r²SCAN+U gives Pu2CdK3O9 (Cm) a magnetization M of 0.07 Bohr magnetons per atom.
r²SCAN+rVV10 gives CeRbTeS (R3m) a magnetization M of 0.00 Bohr magnetons per atom.